Computed values

We ran hybrid DFT (HSE06) on WMo3C4 (space group P-6m2) (remark: doubtful: it includes the strain energy of another functional's geometry) and found that its formation energy is -0.19 eV/atom.

When RbAgBr2 (space group P4/nmm) is calculated with PBEsol+D3(BJ), the formation energy is -1.20 eV/atom.

We ran PBEsol+SOC on As₂Sc₃ (space group R3̄m) (remark: doubtful: it includes the strain energy of another functional's geometry) and found that its formation energy is -1.01 eV/atom.

When Ca₅Mg (space group P6̄m2) is calculated with r2SCAN+SOC, the formation energy is 0.04 eV/atom.